Computed values

Ir(C₂H₄)₂(acac)/O₃ thermal ALD of Ir on Ir(211) with an additional H₂ pulse at the end of each cycle, doses: 10 Pa for 2 s then 100 Pa for 10 s then 100 Pa for 10 s, with 5 s purges, acac: acetylacetonate by a mean-field microkinetic model on r²SCAN+rVV10//rev-vdW-DF2 (worse than guessing on published processes) (remark: this model missed its lab check; every site acts as a step edge in the model; the model has no sink for the precursor's carbon, so any that stays limits growth; no growth of Ir; that may be false, as this functional puts deposition too far uphill) → net Ir atom uptake per ALD cycle at 100 °C 0.00 atoms/nm²